When splitting of Al(CH<sub>2</sub>CHCH<sub>2</sub>)(C<sub>2</sub>H<sub>5</sub>)<sub>2</sub>* into Al(C<sub>2</sub>H<sub>5</sub>)<sub>2</sub>* + CH<sub>2</sub>CHCH<sub>2</sub>* on the mixed aluminum/cobalt-terminated CoAl(110) surface is calculated with harmonic transition-state theory on rev-vdW-DF2 (remark: this method missed its lab check on barriers; the saddle has no imaginary mode on a rigid slab), the log10 of the backward rate constant in s⁻¹ (300 °C, per site at unit coverages) is 10.6 and the log10 of the reaction probability per collision from the gas (300 °C) is 0.0.
We ran harmonic transition-state theory on RPBE//rev-vdW-DF2 on the reaction Al(CH3)(Cp)* → Al(Cp)* + CH3* on Al-terminated θ-CuAl2(001) (remark: the barrier may be far too high, as the path may not begin at the reactant's lowest pose; the path may not begin at the reactant's pose) and found that its log10 of the backward rate constant in s⁻¹ (300 °C, per site at unit coverages) is 5.4.